Calculated properties

According to r2SCAN with semicore states, an O atom (bonded to 2 In and 2 Zn at 2.01 to 2.10 Å) in amorphous ternary oxide containing indium and zinc in a mole ratio of 2 to 1 (quenched sample no. 5, free of defects) (remark: such values missed their lab check; a learned potential made the glass) has a C_Q(¹⁷O) of 2.29 MHz.
According to transition-state theory with Eckart tunneling on ωB97M-V//ωB97X-D3(BJ), the gas-phase ligand exchange Mo(CH2CHCH2)Cp(CO)2 + Al(C2H5)3 → Mo(C2H5)Cp(CO)2 + Al(CH2CHCH2)(C2H5)2 (remark: not checked against measurements) has a log10(k_∞/k_coll) at 100 °C of -21.4, a log10(k_∞/k_coll) at 200 °C of -18.3, a log10(k_∞/k_coll) at 300 °C of -16.2 and a log10(k_∞/k_coll) at 400 °C of -14.7.
At the ωB97X-D3(BJ) level, the transition state of the gas-phase ligand exchange HfF4 + SiCl4 → HfClF3 + SiCl3F (singlet path) shows an imaginary frequency magnitude of 62 cm⁻¹, a length of the additional Hf-Cl bond between the two reactants of 2.80 Å, a Mayer bond order (MBO) of the additional Hf–Cl bond linking the reactants of 0.28 and a Hirshfeld charge of the first reactant fragment of -0.12 e.
According to HSE06, a chlorine–fluorine defect pair (Cl(O)–F(i)) in monoclinic ZrO2 (space group P21/c) (charge +1, spin 1/2, on the O site with 3 Zr at a mean 2.09 Å, about C1 symmetry, nucleus: O with 3 Zr at 2.18 to 2.37 Å and 1 Cl at 2.21 Å, with the most spin) (remark: this charge is never the stable one) has a PAW-sphere p spin population of the atom of 0.571 electrons.
According to r2SCAN ΔSCF on r2SCAN+rVV10 geometries, a surface N atom (bonded to 2 H and Hf, and to O of the adsorbate; 0.6 Å above the adsorbate-free surface's top heavy atom) beside adsorbed atomic O on aminated m-HfO2(001) surface with bridging NH2 and bridging OH coverages of 3.8 and 3.8 nm⁻², respectively (surface coverage 0.95 nm⁻²) (remark: its lab check passed, but had no case like this; the surface is metastable, as it has a lower form; at best metastable, as a reacted form is lower; a bond of the surface opens) has a N 1s core ionization energy (relative to the vacuum level of the surface with no adsorbate, calibrated using one experimental peak) of 405.32 eV.
According to PBEsol on r2SCAN geometries, Cd migration by the vacancy mechanism in OsAl (space group Pm-3m) (on Os's site, paired with a vacancy of Os) (remark: the same calculation in r2SCAN missed its lab check; an upper bound) has an E_a for diffusion at constant c_v of 2.88 eV.
At the DD-r2SCAN level, interstitial silicon (Si(i)) in Si (spin magnetic moments of 1 and 0 μB in charge states +1 and 0, respectively, metastable in charge state +1) (remark: one charge is never the lowest (negative U); one vibration describes it poorly; such barriers missed their lab check, and real ones can be far lower) shows an electron capture barrier from Marcus theory (initial charge state +1) of 0.08 eV and a Marcus barrier for hole capture in charge state 0 of 0.00 eV.
According to r2SCAN, an O atom (bonded to 3 Ga; 2.72 Å from the defect) at an O vacancy holding one H (charge +1; as H on metal; the missing O was bonded to 3 Ga; nearest metals Ga at 1.7 Å, Ga at 2.7 Å, Ga at 2.8 Å, Ga at 3.1 Å and Ga at 3.4 Å) in amorphous ternary oxide containing gallium and zinc in a mole ratio of 5 to 1 (remark: not checked against measurements; a learned potential made the glass; without the cell's charged background, about 0.2 eV higher per unit of positive charge; with the core hole its sign may differ) has a ΔE_B(O 1s, initial state) with respect to the pristine-film O average of -0.12 eV and an initial-state O 1s core-level shift (CLS) from the same atom's binding energy in the pristine structure of 0.04 eV.
At the RPBE level, a carbon–vacancy defect pair (C(B)–V(N)) in h-BN (space group P63/mmc) (expt. lattice, q = +1, sym. Cs) shows an average C–N bond length over 2 bonds to the defect C of 1.340 Å.
According to PBEsol, the band of the skeletal bend at N bonded to two C and Hf (mixed with the skeletal bend at Hf bonded to N and four O; one mode per cell) at the reacting site after the step O-H* + (O)2Hf(NEtMe)2* → (O)3Hf(NEtMe)* + HNEtMe (earlier: Hf(NEtMe)4 binds at O-H and loses NEtMe as HNEtMe, then the grafted group loses NEtMe as HNEtMe to another O-H) on a-SiO2 terminated by OH at an areal density of 4.1 nm⁻² (1.5 nm² supercell) (remark: such values missed their lab check in r2SCAN+rVV10; one small patch, and a learned potential made the glass; the product may have lower forms) has a band position (harmonic approximation) of 411 cm⁻¹.
According to HSE06, Ti on Ga's site in zinc-blende GaP (space group F-43m) (charge 0, spin 1/2, about D2 symmetry, nucleus: P with 4 Ga at 2.35 to 2.36 Å, 5.97 Å from the atom with the most spin, mean of 4 alike) has a local spin population from Voronoi analysis of 0.001 electrons.
At the r2SCAN+rVV10 with HSE06 band edges level, an indium-for-gallium substitution (In(Ga)) in GaAlSb2 (space group P-4m2) (ordered alloy, under the most favorable growth conditions for the defect, Δμ_In = 0 eV and Δμ_Ga = -0.01 eV relative to the elemental phases) (remark: not checked against measurements) shows a ΔE_f(q = 0) with the Fermi energy at the VBM of 0.06 eV and a formation energy for E_F in the middle of the band gap of 0.06 eV.
According to r2SCAN, an In atom (with a share of the trapped electrons; neighbours O at 2.10, 2.20, 2.27, 2.40 and 2.53 Å; nearest metal In at 3.00 Å; 1.9 Å from the defect) at an O vacancy (charge 0; the missing O was bonded to 3 In and 1 Ga; nearest metals In at 1.9 Å, In at 2.1 Å, In at 2.4 Å, Ga at 2.4 Å and Ga at 3.7 Å) in a-InGaZnO (In:Ga:Zn = 3:2:1) (remark: such values missed their lab check, which had only other elements; a learned potential made the glass; it may ionize in a larger cell; the sign means little, as η is near 1) has a quadrupole coupling constant C_Q of ¹¹⁵In of 325 MHz and an electric field gradient asymmetry parameter of 0.87.
At the LAK on r2SCAN geometries level, the 18 In atoms in a-InGaZnO (In:Ga:Zn = 1:2:1) (quenched sample no. 7, free of defects) (remark: such values missed their lab check, which had only other elements; a learned potential made the glass) shows a ¹¹⁵In C_Q magnitude averaged over all sites of 194 MHz, an average absolute nuclear quadrupole coupling constant (C_Q) of ¹¹⁵In for the 6 sites with 5-fold oxygen coordination of 204 MHz and an average absolute nuclear quadrupole coupling constant (C_Q) of ¹¹⁵In for the 11 sites with 6-fold oxygen coordination of 192 MHz.
At the r2SCAN+rVV10//rev-vdW-DF2 level, SiH2Cl2 adsorbed on Si-terminated MnP-type RhSi(011) (axes b < a < c) precovered with 4.4 PF3 per nm² (1.58 nm² surface supercell) (remark: the same calculation in rev-vdW-DF2 missed its lab check on clean surfaces) shows a binding energy to the surface (negative if bound) of -0.35 eV.
At the LAK on r2SCAN geometries level, a Ga atom (with a share of the trapped electrons; neighbours O at 1.86, 1.87 and 1.92 Å; nearest metal Ga at 2.43 Å; 2.77 Å from the defect) at an O vacancy (charge 0; the missing O was bonded to 3 Ga; nearest metals Ga at 1.4 Å, Ga at 2.2 Å, Ga at 2.8 Å, Zn at 3.3 Å and Ga at 3.3 Å) in amorphous ternary oxide containing gallium and zinc in a mole ratio of 2 to 1 (remark: such values missed their lab check; a learned potential made the glass) shows a NQCC C_Q for Ga-71 of -22.2 MHz and an electric field gradient asymmetry parameter of 0.66.
According to optB88-vdW//rev-vdW-DF2, the surface reaction Al(CH3)2Cl* → Al(CH3)2* + Cl* on the (110) face of NiAl with mixed Al–Ni termination and 2.4 preadsorbed OCH(CH3)CH2N(CH3)2 per nm² (1.64 nm² cell, dmap: 1-dimethylamino-2-propoxide) (remark: the same calculation in rev-vdW-DF2 missed its lab check on clean surfaces' barriers; the layer has a lower arrangement that the search missed; the clean surface's cell may differ in width) has a ΔΔE_TS (covered − clean, each vs. gas phase) of 0.44 eV.
At the r2SCAN+rVV10 level, one N2 molecule in glassy HfAl2O5 (at rest in the deepest energy well of a single cell, centered 0.73 Å from the closest atom of the undisturbed matrix, with a closest contact of 2.30 Å between N and Hf) (remark: a learned potential made the glass; bonds of the glass change; for the intact gas, which may also react with the glass; counted from a lower form of the glass) shows an overall charge on the molecule by Bader partitioning of -0.13 e, a molecular bond distance d_mol of 1.111 Å, a maximum host-atom displacement of 1.94 Å and a ΔE_strain of the amorphous host of 1.20 eV.
At the PBEsol ΔSCF on r2SCAN+rVV10 geometries level, a C atom (in CH3; bonded to 3 H, and to Ga of the surface) of reacted Pt(MeCp)Me3 (split into C8H13Pt (on Ga and N) and CH3 (on Ga)) on pristine GaN (10-10) facet (surface coverage 1.01 nm⁻²) (remark: its lab check passed, but had no case like this; other products may be lower) shows a C 1s core ionization energy (relative to the vacuum level of the surface with no adsorbate, calibrated using one experimental peak) of 288.54 eV.
According to r2SCAN+rVV10, free-standing monolayer 1H-MoS2 at 6% biaxial tension with two S vacancies, one in each face and as close as possible, plus one adsorbed Li atom (remark: this method missed its lab check) has an E_sheet + E_free atom − E_sheet+atom at the most stable site of 3.14 eV, an energy at the top of the pass-through barrier, relative to the atom far from the sheet of -1.97 eV, an energy at the most stable site relative to bulk Li of -1.52 eV, a transition-state energy for passing through the sheet, relative to bulk Li of -0.35 eV, a ΔE at the most stable site, relative to an adatom on the defect-free sheet of -0.33 eV and an E_TS for penetration vs. adatom on the pristine sheet of 0.84 eV.
At the HSE06 level, an O vacancy with added H near the interface of Al2O3 on As-terminated GaAs(001) (1.8 Å into the amorphous Al2O3 from interface 1, the upper As-terminated (001) face of GaAs against Al2O3) (remark: one site in one model; not checked against measurements) shows a H binding energy at fixed charge state q = -1 (free-atom reference, positive = bound) of 3.27 eV, an energy released on binding a free H atom when E_F lies at the top of the GaAs valence band of 2.41 eV, a H binding energy E_b (free-atom reference, positive if bound, E_F at GaAs midgap) of 2.39 eV and a H removal energy referenced to the free atom at E_F = E_v + E_g of GaAs (positive if bound) of 3.01 eV.
According to a mean-field microkinetic model on RPBE//rev-vdW-DF2 (worse than guessing on published processes), thermal ALD of ZrAl3 on Al-terminated D023-ZrAl3(110) from Zr(CH3O)(MeCp)2(CH3), then Al(CH3)3 (doses: 10 Pa for 2 s then 100 Pa for 10 s, with 5 s purges) (remark: this model missed its lab check; the model has no sink for the precursor's carbon, so any that stays limits growth; no growth of ZrAl3, with solid C favoured; that may be false, as this functional puts deposition too far uphill) has a net growth per cycle (GPC) of Al at 200 °C of 0.00 atoms/nm² and a net growth per cycle (GPC) of Zr at 200 °C of 0.00 atoms/nm².
At the PBEsol ΔSCF on r2SCAN+rVV10 geometries level, an S atom (in SH; bonded to H, and to Al of the surface; accepting an H bond from O) of reacted H2S (split into SH (on Al) and H (on O)) on clean α-Al2O3(1-102) (surface coverage 0.82 nm⁻²) (remark: not checked against measurements; other products may be lower) shows a shift in S 2p3/2 core ionisation energy relative to sulfur attached to 2 H in H2S gas of -3.08 eV.
According to PBEsol, SrO in the rock-salt structure with Ba occupying 8 of the 16 Sr sites in the cell (stress-free P1 structure, one SQS configuration, axes of the pseudocubic cell with a ≤ b ≤ c) (remark: the same calculation in PBEsol on the r2SCAN+rVV10 structure missed its lab check) has a high-frequency dielectric constant along a of 4.11, an ε_∞ along b of 4.11 and a c-axis electronic dielectric constant of 4.11.